DFT results

Calculations on a Ga dangling bond (backed by two As and one O) with Mg in place of the Ga near the interface of Al2O3 on Ga-terminated GaAs(001) (0.7 Å into the GaAs from interface 1, the upper cation-terminated (001) face of GaAs against Al2O3) with HISS (remark: one site in one model; shallow levels aren't counted; the defect moves or rebonds away from this site) yield a q(EF = E_VBM), GaAs of 2 e and a charge state with the lowest formation energy for EF at the CBM of GaAs of 0.00 e. With hybrid DFT (HSE06), we obtain for a Ga dangling bond (backed by three As) near the interface of HfO2 on GaAs(110) (0.9 Å into the GaAs from interface 2, the lower (110) face of GaAs against HfO2) (remark: one site in one model; shallow levels aren't counted) a q(EF = E_VBM), GaAs of 1 e and a charge state with the lowest formation energy for EF at the CBM of GaAs of -1 e.